Formula & Space group & Case & Method & Remark & Result \\
\hline
AgCu$_{2}$Al & R-3m, #166 & - & DFT (PBE) & - & DOS within ~0.2 eV of E$_{F}$ 0.279 states/eV per atom \\
B2 LuAu & Pm-3m & +2% biaxial strain in the (001) plane & LAK & doubtful: the k-mesh, or the interpolation on it, may be too coarse & DOS within ~0.2 eV of E$_{F}$ 0.472 states/eV per atom \\
Ca₂O₆SSe & No. 31 & - & DFT (PBEsol) & - & computed band gap 4.12 eV \\
SiC & Amm2, #38 & +1% equibiaxial strain in (001) & DFT (PBEsol) & - & energy relative to the unstrained structure 2.513 meV/atom; mean biaxial stress (tension positive) 3.706 GPa \\